Calculated properties

| Formula | Space group | Case | Method | Remark | Result |
|---|---|---|---|---|---|
| beta-Si3N4 | P63/m | Ge on Si's site next to Hf on Si's site, charge -2 | r²SCAN | - | Bader charge of one Si atom 4.1 Å from the defect center 3.10 e; Bader charge of one Si atom 4.6 Å from the defect center 3.10 e |
| hydroxylated β-Ga2O3(010), with 5.8 terminal OH and 5.8 bridging OH per nm² | - | reaction O-GaMe2* + OH → O-GaMe(OH)* + Me (ligand's substitution by a radical; following O-H* + GaMe3 → O-GaMe2* + CH4; the grafted Ga is bonded to one O and one OH of the surface), 1.37 nm² cell | HSE06-D3(BJ)//r2SCAN+rVV10 | not checked against measurements; an electron probably moves on adsorption; the surface has already gained unpaired spins | pre-reaction adsorption energy, negative when bound -1.61 eV |
| aqueous species Hf(C$_2$H$_2$O$_3$)(H$_2$O)$_6$²⁺ | - | dodecahedral, singlet, ligand bound by 1 alcohol O and 1 carboxyl O; ligand, in any protonation state: glycolate | ωB97M-V/SMD//B3LYP-D4 with no outer waters | - | partial charge on Hf from IAO population analysis 1.78 e; intrinsic atomic orbital charge on the glycolate ligand -1.08 e; mean net charge per inner-sphere water molecule in the intrinsic atomic orbital basis 0.22 e; net atomic charge of the most positive H from IAO population analysis 0.449 e |
| the aqueous cleavage of the Si-O bond of Si(OH)3-OSi(OSiH3)3 (a cluster model of SiO2) by HF with H3O⁺ | - | 3 further explicit waters, etchant at 1 mol/L, its parts already together, associative path | ωB97M-V/SMD//B3LYP-D4 | this method missed its lab check; in ωB97M-V/SMD it lies below a neighboring minimum, so is no barrier from that side | ΔG(separated reactants → TS2) at 25 °C (H transfer) 32.3 kJ/mol |
| H2O adsorbed on Mo(110) precovered with 1.7 C6H6 per nm² | - | 1.75 nm² cell | RPBE//rev-vdW-DF2 | the same calculation in rev-vdW-DF2 missed its lab check on clean surfaces; the clean surface's cell may differ in width | coverage-induced change in adsorption energy from the clean surface (positive if weaker) 0.18 eV |
| wurtzite-type ZnO with calcium substituted on 41.7% of the cation sites | - | stress-free, one quasi-random Zn28Ca20O48 cell, lowest unconstrained path found for polarization reversal in 48 formula units | HSE06 on r2SCAN+rVV10 geometries | - | calculated E$_{gap}$ (at the transition state) 3.37 eV |
| MgO | Fm-3m | Mn on Mg's site, charge 0, spin 5/2, about Oh symmetry, nucleus: Mn with 6 O at 2.16 Å, part of the defect and with the most spin | r2SCAN on HSE06 geometries | transition-metal guests' couplings missed their lab check; the orbital term is left out, and may be large | A$_{iso}$(⁵⁵Mn) -127 MHz; A$_{aniso}$(⁵⁵Mn) (A∥ = A$_{iso}$ + 2A_aniso) 0.00 MHz |
| the reaction SiH3N(CH3)2* → N(CH3)2* + SiH3* on Co/Si-terminated CoSi(100) precovered with 1.3 iPr-amd per nm² | - | 1.56 nm² cell, iPr-amd: N,N'-diisopropylacetamidinate | rev-vdW-DF2 | this method missed its lab check on clean surfaces' barriers; the program warned about an electronic state; only an estimate, as no saddle converged | E$_{TS}$ − E(gas-phase reactant) -0.08 eV |
| OsSi | Pm-3m | freestanding nanowire (growth direction [100], diameter 0.47 nm), 4 atoms per repeat, as Os2Si2 | PBEsol on rescaled r2SCAN geometries | run without spin, though it may be magnetic | density of states at the Fermi level 0.821 states/(eV atom) |
| Al$_8$SbAs$_7$ | F-43m | Ir$_{Al}$, an ordered alloy, on the 16e site with 3 As + 1 Sb neighbours at a mean 2.49 Å | DD-RSH-CAM | a charge may not be stable | upper limit of the stable charge-state range 2 e |
| free-standing graphene sheet with one Br atom on it and a V$_6$ pore (one missing hexagon) whose 6 edge atoms are replaced by O | - | - | rev-vdW-DF2 on r2SCAN+rVV10 geometries | r2SCAN+rVV10 missed the one such barrier measured; partly strain, at r2SCAN+rVV10's lattice constant | saddle-point energy for passage through the sheet, relative to the pristine-sheet adatom 1.25 eV |
| sphalerite ZnSe | - | Ge$_{Zn}$, charge +2, atom: Ge with 4 Se at 2.41 Å, part of the defect | r2SCAN ΔSCF | such values missed their lab check; less sure, as charge may have moved towards the hole | Ge 2p binding energy minus that of germanium substituting for zinc in charge state 0 2.15 eV; Ge 2p XPS shift due to final-state effects (referenced to germanium substituting for zinc in the 0 charge state) -0.23 eV |
| V$_2$AlC | P6$_3$/mmc | vacancy-mediated molybdenum diffusion, on Al's site, paired with a vacancy of Al | PBEsol on r2SCAN geometries | the same calculation in r2SCAN missed its lab check | E$_a$ for diffusion at constant c$_v$ 1.24 eV |
| bilayer of GaSe-type Ga2SSe (Se-Ga-Ga-S from the bottom) on SnS2 in AbC AbbA stacking | - | sites lettered from the bottom, anions in capitals, strained to a common lattice | rev-vdW-DF2 with spin-orbit coupling | not checked against measurements | calculated E$_{gap}$ 0.61 eV |
| wurtzite GaN | P63mc | P on N's site next to interstitial N, charge -1, C1 symmetry | r²SCAN | - | P–N bond length at the defect 1.683 Å; net spin magnetic moment 0 Bohr magnetons |
| In-Ga-Zn oxide (amorphous, 1:2:1 metal atomic ratio) | - | In atom (neighbours O at 2.09, 2.10, 2.12, 2.17, 2.21 and 2.22 Å; nearest metal Zn at 3.10 Å), defect-free, quenched sample 5 | r²SCAN | not checked against measurements; a learned potential made the glass | In 1s binding energy shift in the initial-state approximation, relative to the In mean in the pristine film -0.49 eV |
| the second transition state in the aqueous cleavage of the Si-N bond of Si(OH)F2-NHSiH3 (a cluster model of silicon nitride) by HF with H3PO4 | - | 3 further explicit waters, etchant at 1 mol/L, its parts already together, associative path; at this point: H transfer | ωB97M-V/SMD//B3LYP-D4 | - | Wiberg bond index of the Si–N bond to the leaving group 0.64; IAO charge on the central Si atom 1.98 e; leaving-nitrogen IAO charge -1.09 e |
| reaction Ru(C6H6)(chd)* → Ru(chd)* + C6H6* on Ru(10-11) | - | chd: 1,3-cyclohexadiene | harmonic transition-state theory on rev-vdW-DF2 | this method missed its lab check on barriers; the path may rise further; only an estimate, as no saddle converged; further bonds break past the saddle | decadic logarithm of the forward rate coefficient in s⁻¹ at 200 °C 8.0; decadic logarithm of the forward rate coefficient in s⁻¹ at 300 °C 8.8; decadic logarithm of the forward rate coefficient in s⁻¹ at 400 °C 9.4; log10 of the reaction probability per incident gas molecule at 300 °C 0.0 |
| one O atom on suspended monolayer hexagonal BN with a tetravacancy of one N and its three bonded neighbours | - | - | HSE06-D3(BJ) on r2SCAN+rVV10 geometries | r2SCAN+rVV10 missed the one such barrier measured; bonds of the sheet break open; partly strain, at r2SCAN+rVV10's lattice constant | TS energy for crossing the sheet (free-atom reference) -5.11 eV; E$_{TS}$ for penetration relative to ½ O$_2$ -2.43 eV; saddle-point energy for passage through the sheet, relative to the pristine-sheet adatom -3.72 eV |
| a-GaZnO (Ga:Zn = 1:2) | - | Ga atom (bonded to 4 O; to 5 O without the defect; 3.92 Å from the defect) at an O vacancy (charge +2; the missing O was bonded to 1 Ga and 2 Zn; nearest metals Zn at 1.9 Å, Ga at 2.2 Å, Zn at 2.6 Å, Ga at 3.2 Å and Ga at 3.9 Å) | HSE06 on r2SCAN geometries | such values missed their lab check; a learned potential made the glass; includes a lasting rearrangement of the glass | gallium-71 quadrupolar coupling C_Q 23.6 MHz |
| TiSi$_2$ | P6$_2$22 | C40 structure, in tension along [0001], other stresses relaxed | RPBE | the same calculation in r2SCAN missed its lab check; in r2SCAN an instability sets in before the peak | ideal tensile strength (ITS, first local maximum in true stress) 31.9 GPa |
| surface reaction SiF$_2$N(CH$_3$)$_2$* → N(CH$_3$)$_2$* + SiF$_2$* on tetragonal MoSi$_2$(110) (Mo/Si termination) | - | - | rev-vdW-DF2 | not checked against measurements | energy of reaction with all species adsorbed separately 0.64 eV |
| a-InGaO (In:Ga = 2:1) | - | In atom (with a share of the trapped electrons; neighbours O at 2.14, 2.19, 2.23, 2.27 and 2.44 Å; nearest metal Ga at 3.14 Å; 2.06 Å from the defect) at an O vacancy (charge 0; the missing O was bonded to 2 In and 2 Ga; nearest metals Ga at 1.6 Å, In at 2.1 Å, Ga at 2.2 Å, In at 2.4 Å and Ga at 3.4 Å) | HSE06 on r2SCAN geometries | such values missed their lab check, which had only other elements; a learned potential made the glass; the structure isn't a minimum in HSE06; the sign means little, as η is near 1 | nuclear quadrupole interaction constant C_Q(¹¹⁵In) 122 MHz; η$_Q$ 0.92 |
| amorphous In-Ga-Zn oxide (In:Ga:Zn = 3:2:1) | - | O atom (bonded to 3 In and 1 Zn; 3.62 Å from the defect) at an O vacancy (charge +2; the missing O was bonded to 1 In, 1 Ga and 1 Zn; nearest metals In at 2.2 Å, Ga at 2.5 Å, Zn at 2.7 Å, Zn at 2.7 Å and In at 3.5 Å) | HSE06 on r2SCAN geometries | such values missed their lab check; a learned potential made the glass | ¹⁷O C_Q 4.00 MHz |
| amorphous phase of InGaZnO$_4$ (270 K/ps quench) | - | In atom (neighbours O at 2.11, 2.16, 2.21 and 2.23 Å; nearest metal Zn at 2.86 Å; 3.44 Å from the defect) with the most spin in its sphere at an O vacancy holding one H (charge 0; as H on metal; the missing O was bonded to 1 In and 2 Ga; nearest metals Ga at 1.7 Å, Ga at 1.7 Å, Zn at 2.9 Å, In at 3.4 Å and Zn at 3.5 Å) | r²SCAN | not checked against measurements; a learned potential made the glass; this method's Ga and In couplings were 30 to 70% too small in two measured radicals; the isotropic part lacks core polarization; this form is never the stable one in HSE06 | isotropic part of the ¹¹⁵In hyperfine tensor 3724 MHz; A$_{min}$(¹¹⁵In) (hyperfine principal value of smallest magnitude) 3644 MHz; principal ¹¹⁵In hyperfine coupling constant of intermediate magnitude 3648 MHz; largest-magnitude principal value of the ¹¹⁵In hyperfine tensor 3880 MHz |
| bare (111)-oriented Au | - | band of the symmetric N-C stretch of CH3 bonded to N (one mode per cell) at the reacting site after the step SiMe3(NMe2) → SiMe3* + NMe2*, 1.2 nm² cell | GGA-PBEsol | such values missed their lab check in r2SCAN+rVV10; the real surface's full reconstruction is left out; the product may have lower forms | harmonic normal-mode frequency 917 cm-1 |
| amorphous Hf$_{0.5}$Zr$_{0.5}$O$_2$ on an amorphous SiO$_2$ substrate | - | Hf atom (bonded to 6 O at 2.02 to 2.22 Å and 1 H at 2.20 Å; bonded to the added H; 3.4 Å into the amorphous Hf0.5Zr0.5O2 from the interface) at interstitial H (charge -2; spin moment 1 μB; 4.5 Å into the amorphous Hf0.5Zr0.5O2 from the interface) in a stack | HSE06 ΔSCF | atoms' shifts narrowly missed their lab check; one small model of the interface; the mean of any spin-split line; includes a wider rearrangement of the stack; includes a move of the unpaired electrons, which photoemission may not show; the frozen core made Hf's shifts 21% too large in test molecules | Hf 4f core-level shift relative to the same atom in the defect-free structure -0.91 eV |
| the reaction SiH2Cl2* → SiHCl2* + H* on Si-terminated MnP-type RhSi(011) (axes b < a < c) precovered with 10.1 F per nm² | - | 1.58 nm² cell | RPBE//rev-vdW-DF2 | the layer has a lower arrangement that the search missed; the surface itself rearranges; counts from the reactant's rearranged layer; may include a further rebuilding of the surface; it binds differently on the clean surface | TS energy shift, covered minus clean surface, gas-referenced 0.61 eV |
| Ir(111)/Pca2_1-Hf$_{0.5}$Zr$_{0.5}$O$_2$(111)/Ir(111) junction in short circuit | - | 6 cation planes thick, ordered alloy, fcc Ir strained to fit the film, abrupt single-domain model, polarization counted from cubic fluorite, with 1 O removed for each outermost cation at its top interface, polarized away from the top interface | LDA on r2SCAN+rVV10 geometries | not checked against measurements | out-of-plane E-field in the film (negative if depolarizing) 3.3 MV/cm |
| hydroxylated rutile SnO2(110), with 4.7 terminal OH and 4.7 bridging OH per nm² | - | reaction O-ZnMe* + H2O → O-Zn(OH)* + CH4 (co-reactant's ligand exchange; following O-H* + ZnMe2 → O-ZnMe* + CH4; the grafted Zn is bonded to one O and one OH of the surface), 1.29 nm² cell | RPBE//r2SCAN+rVV10 | not checked against measurements; other bonds change too; sensitive to the slab's thickness | energy of reaction between isolated reactants and isolated products -0.49 eV; reaction energy to the adsorbed product state, referenced to the separated reactants, before desorption -0.43 eV; energy needed to release the adsorbed product into the gas phase -0.06 eV |
| TiC | Fm-3m | Ir$_{Ti}$ | r²SCAN | not checked against measurements | solution energy of Ir relative to bulk Ir and bulk Ti 3.79 eV |
| Si$_2$CN$_4$ | Aea2 | Gd$_{C}$ | r2SCAN with HSE06 band edges | such peaks were too low in GaN; this method missed its lab check on levels | emission peak energy for radiative electron capture in charge state 0 1.63 eV |